Q: What does r2SCAN with HSE06 band edges give for interstitial fluorine in ordered In0.25Al0.75P (P-43m) (an ordered alloy) (remark: a lower state may be missing)?
A: The max. stable charge state q is 1 e and the lowest stable charge state is -1 e.

Q: What does DD-RSH-CAM give for In on Zn's site in Zn4SeS3 (P-43m) (an ordered alloy) (remark: a further charge may be stable; this method missed its lab check)?
A: The max. stable charge state q is 1 e and the lowest stable charge state is -1 e.

Q: What does r2SCAN with HSE06 band edges give for an iridium dopant on an aluminum site in ordered In0.25Al0.75As (P-43m) (an ordered alloy) (remark: a charge may not be stable)?
A: The max. stable charge state q is 2 e.

Task: estimate the HSE06 hybrid DFT result for H on As's site in Al4Sb3As (P-43m) (an ordered alloy) (remark: a further charge may be stable).
Answer: max. stable charge state q 2 e and lowest stable charge state -2 e

Q: What does r2SCAN with HSE06 band edges give for a vanadium dopant on a carbon site in Si2CN4 (Aea2) (remark: a charge may not be stable; the carriers may be the host's own; this method missed its lab check)?
A: The max. stable charge state q is 2 e.

Q: What does HSE06 hybrid DFT give for a chlorine dopant on a selenium site in ordered Mg0.125Zn0.875Se (F-43m) (an ordered alloy, on the 16e site with 3 Zn + 1 Mg neighbours at a mean 2.47 Å) (remark: this method missed its lab check)?
A: The max. stable charge state q is 1 e and the lowest stable charge state is 0.00 e.

Task: estimate the r2SCAN+rVV10 with HSE06 band edges result for an arsenic dopant on a selenium site in ordered Mg0.5Zn0.5Se (P-4m2) (an ordered alloy) (remark: a charge may not be stable; a further charge may be stable; this method missed its lab check).
Answer: max. stable charge state q 4 e

Q: What does r2SCAN with HSE06 band edges give for a copper dopant on a hafnium site in ordered Hf0.5Zr0.5O2 (P-1) (an ordered alloy) (remark: a further charge may be stable; this method missed its lab check)?
A: The max. stable charge state q is 1 e.

Q: What does DD-RSH-CAM give for interstitial arsenic in Bi3SbTe6 (R-3m) (an ordered alloy) (remark: a lower state may be missing; a further charge may be stable; this method missed its lab check)?
A: The max. stable charge state q is 3 e and the lowest stable charge state is -1 e.

Q: What does HSE06 hybrid DFT give for a gold dopant on a gallium site in luzonite Ga0.75Al0.25As (an ordered alloy) (remark: a lower state may be missing)?
A: The max. stable charge state q is 0.00 e.

Q: What does HSE06 hybrid DFT give for a zirconium dopant on a cadmium site in zinc-blende CdTe (remark: a further charge may be stable)?
A: The max. stable charge state q is 2 e and the lowest stable charge state is 0.00 e.

Q: What does DD-RSH-CAM give for Cd on B's site in Al7BN8 (Cm) (an ordered alloy) (remark: a charge may not be stable; a further charge may be stable; this method missed its lab check)?
A: The max. stable charge state q is 1 e.

Task: estimate the r2SCAN with HSE06 band edges result for a sulfur dopant on an oxygen site in HfO2 (Pca21) (on the 4a site with 3 Hf + 1 O neighbours at a mean 2.21 Å) (remark: a further charge may be stable).
Answer: max. stable charge state q 6 e